Simulation summary

HfTiNb2C2N2 in P3m1 (2 + 2 superlattice) was studied in r²SCAN, where its density of states within about 0.4 eV of the Fermi level equals 0.229 states/eV per atom. A sheet of InGaSSe (two layers, parallel, Se over a hollow) was studied in PBE+D3(BJ), where its theoretical smallest direct gap equals 1.224 eV. Within GW (G0W0 from PBE), 2H-copper scandium oxide is found to have a theoretical band gap of 3.49 eV. Experiment gives CuScO2 (phase not stated) an optical gap of 3.3 eV. In3AlAs2P2 in Amm2 (1 + 1 superlattice) was studied in r²SCAN+D4, where its mean electron mass equals 0.07 m_e. AgCu3Ni2Al2 in Pmm2 was studied in r²SCAN, where its density equals 7.829 g/cm³, its mean distance to the nearest neighbour equals 2.532 Å, its lattice constant a equals 3.705 Å, its lattice constant b equals 3.720 Å, its lattice constant c equals 7.232 Å and its mean distance from Al to its 12 nearest neighbours equals 2.604 Å. A sheet of tantalum(IV) sulfide (two layers, turned 180°, S over S) was studied in rev-vdW-DF2, where its density of states within about 0.2 eV of the Fermi level equals 0.512 states/eV per atom and its binding energy of the two layers equals 0.283 J/m². Within GGA-PBEsol, Zn3SSe2 in I-4m2 is found to have a mean electron mass of 0.11 m_e. A sheet of SnS2 (two layers, parallel, S over S) was studied in PBEsol+D3(BJ), where its electron affinity equals 5.61 eV. ZrTaSi2 in Pmn21 was studied in PET-MAD-S 1.6 (machine-learned potential), where its shear modulus (Hill average) equals 100.2 GPa, its Young's modulus (Hill average) equals 250.2 GPa and its highest zone-centre vibration of the computed cell equals 441.2 cm⁻¹. Within PET-MAD-S 1.6+D3(BJ) (machine-learned potential), GeSSe in P3m1 is found to have a volume of 21.1 Å³/atom. As2FeGaO6 in R3m was studied in HSE03 (remark: not the ground state), where its theoretical band gap equals 2.62 eV. Within GGA-PBE, LaYSc2O6 in P-3m1 (1 + 1 superlattice) is found to have a volume of 14.5 Å³/atom.